First-principles data

[RPBE//r²SCAN+rVV10] hydroxylated low-quartz SiO2(0001) with 9.7 geminal Si-OH per nm², etch step (*O)2SiF2 + HF(g) + H2O(g) → (*O)SiF3 + *OH + H2O(g) (HF breaking the Si-O back bond, with H2O as the proton's relay), 1.44 nm² slab cell (remark: r2SCAN+rVV10 missed its lab check on barriers; a higher saddle may lie on the way; a lower path may exist; the saddle covers only a later part of the step): energy barrier from the adsorbed state = 1.81 eV, TS energy relative to separated reactants = 0.95 eV
[r²SCAN with HSE06 band edges] zinc-blende cadmium(II) sulfide, Si_i (remark: a lower state may be missing; the guest may have taken a host atom's site; a further charge may be stable): maximum stable charge state, q_max = 4 e
[DFT-r2SCAN] amorphous InGaZnO4 generated with a cooling rate of 3 K/ps, O atom (bonded to 3 In and 1 Ga; 3.07 Å from the defect) at an O vacancy holding one H (charge +1; as H on metal; the missing O was bonded to 2 In and 1 Zn; nearest metals Zn at 2.1 Å, In at 2.1 Å, In at 2.1 Å, Ga at 3.0 Å and Zn at 3.5 Å) (remark: such values missed their lab check; a learned potential made the glass): C_Q(¹⁷O) = 2.05 MHz, electric field gradient asymmetry parameter = 0.81
[r²SCAN on r²SCAN+rVV10 geometries] uncovered (0001) face of ruthenium, surface Ru atom (bonded to 9 Ru, and to O and C of the adsorbate; level with the adsorbate-free surface's top heavy atom; one of 2 alike) beside the adsorbed product of the step W(CO)5* → W(CO)4* + CO* (earlier: W(CO)6 dissociates at its bond to CO), θ = 0.99 nm⁻² (remark: the product may have lower forms): ground-state Bader charge of Ru = 0.18 e, Ru Bader charge (core-hole state, incl. hole charge) = -0.11 e
[rev-vdW-DF2] dissociation of adsorbed Rh(cyclo[C(CH2)CHCHCHCH]) into Rh* and cyclo[C(CH2)CHCHCHCH]* on Rh(211): d(Rh–C) at the transition state for the bond being cleaved = 2.44 Å, ν_imag of the transition state (magnitude, slab frozen) = 74 cm⁻¹, q_Bader(ads) at the TS = -0.21 e, ΔE_ZPE‡ for the forward reaction = -0.01 eV
[LC-ωPBE-D3(BJ)/SMD//B3LYP-D4] Si-Si dimer bond cleavage by aqueous HF2⁻ at SiH-Si in the H-terminated nine-atom Si(100) cage cluster model of silicon, microsolvated by 3 extra waters, 1 mol/L etchant, associative route (remark: this method missed its lab check): Gibbs free energy of the reactant complex relative to the separated reactants at 25 °C = 28.9 kJ mol⁻¹, ΔG of TS1 for Si-F bond formation at 25 °C with respect to the separate reactants = 78.0 kJ mol⁻¹, Gibbs free energy of the first intermediate (adduct) relative to the separated reactants at 25 °C = 71.7 kJ mol⁻¹, Gibbs energy of the 2nd intermediate with respect to the infinitely separated reactants at 25 °C (bond ruptured, new group attached to the centre) = 95.8 kJ mol⁻¹, free energy of the third activated complex (H transfer) relative to the sum of the individual reactant free energies at 25 °C = 93.2 kJ mol⁻¹, product-complex free energy at 25 °C, referenced to the free reactants = -39.5 kJ mol⁻¹
[DD-PBE0 on HSE06 geometries] hafnium zirconate (Pc, monoclinic), (V_Hf + V_O) complex, polar orthorhombic phase, Hf and Zr in alternate (001) planes, charge -1, spin 1/2, on the O site with 2 Hf and 1 Zr at a mean 2.11 Å, about C1 symmetry, nucleus: Zr with 7 O at 2.04 to 2.29 Å, 2.1 Å from the atom with the most spin (remark: this charge is never the stable one): quadrupole interaction constant eQV_zz/h for zirconium-91 = -25.7 MHz, Voronoi spin population of the atom = -0.015 electrons
[DFT-r2SCAN] one hydrogen atom introduced into the amorphous Ti35Al15N50 structure, average over simulation cells (remark: not checked against measurements; a learned potential made the glass): zero-point correction to the solution energy at the most stable site (from H2 gas) = 0.08 eV
[r²SCAN-D4//ωB97X-D3(BJ)] the gas-phase dissociative ionization e⁻ + Ni(CO)3(PH3) → Ni(CO)2(PH3)⁺ + CO + 2 e⁻ (remark: not checked against measurements; the double hybrid and the other functionals disagree): thermodynamic threshold (T = 0 K) = 9.29 eV
[ωB97M-V//r²SCAN+rVV10] bare monoclinic WO3(001), etch step CH3Cl(g) → CH3 (on 1 O) + Cl (on 1 W) (CH3Cl breaking its C-Cl bond), 1.08 nm² cell (remark: not checked against measurements): binding energy of the reactant on the surface before reaction (negative if bound) = -0.70 eV, product energy with respect to the separated reactants = -0.20 eV
[rev-vdW-DF2//r²SCAN+rVV10] amorphous HfO2 surface bearing 6.7 OH groups per nm², reaction O-[C4H12NSi]* + Hf(NEtMe)4 → O-Hf(NEtMe)3* + [C4H12NSi]NEtMe (Hf(NEtMe)4 = tetrakis(ethylmethylamido)hafnium) at a full inhibitor layer of bis(dimethylamino)dimethylsilane (bound by SiMe2(NMe2)2 + H* → SiC4H12N* + C2H7N; 1.7 per nm²), less one molecule per cell,, in-plane cell area 1.19 nm² (remark: not checked against measurements; from a constrained structure, not a true saddle; one patch of a glass that a learned potential made): TS energy relative to separated reactants = 0.08 eV
[r²SCAN ΔSCF on r²SCAN+rVV10 geometries] bare TiN(100), surface Ti atom (bonded to 5 N, and to O of the adsorbate; 0.1 Å below the adsorbate-free surface's top heavy atom) beside intact adsorbed H2O, coverage 0.86 per nm² (remark: its lab check passed, but had no case like this): Ti 2p3/2 BE shift from the substrate signal = 0.14 eV, initial-state Ti 2p3/2 chemical shift referenced to the substrate signal = 0.23 eV, ΔBE_final(Ti 2p3/2) vs. substrate peak = -0.09 eV
[a collision-limit estimate on ωB97M-V//PBE0-D3(BJ)] the gas-phase reaction PH2(iPr) → PH2 + iPr (remark: not checked against measurements): log10 of the upper limit to the high-pressure-limit rate constant (s⁻¹) at 200 °C = -12.3, log10 of the upper limit to the high-pressure-limit rate constant (s⁻¹) at 300 °C = -6.9, log10 of the upper limit to the high-pressure-limit rate constant (s⁻¹) at 400 °C = -3.1
[r²SCAN-D4//ωB97X-D3(BJ)] the gas-phase reaction Ru(cyclo[CHCHCHCHN])(EtCp) + Si(NH2)4 → Ru(EtCp)(NH2) + Si(NH2)3(cyclo[NCHCHCHCH]), second reactant: a molecular model of an amino group; surface modeled: silicon nitride (remark: not checked against measurements): TS enthalpy at 298 K relative to separated reactants (singlet pathway, step 2 of 2) = 83.8 kJ mol⁻¹
[ωB97X-D3(BJ)] gaseous CH2NH2, name: aminomethyl radical: stockholder (Hirshfeld) charge on the CH2 group = -0.06 e, stockholder (Hirshfeld) charge on the NH2 group = 0.06 e, Hirshfeld spin population on the CH2 group = 0.75, Hirshfeld spin population on the NH2 group = 0.25
[RPBE//rev-vdW-DF2] dissociation of adsorbed Ir(cyclo[CCHCHCHCH]) into Ir* and cyclo[CCHCHCHCH]* on Ir(211) (remark: this method puts whole depositions too far uphill): ΔE of reaction with adsorbates at infinite separation = 0.55 eV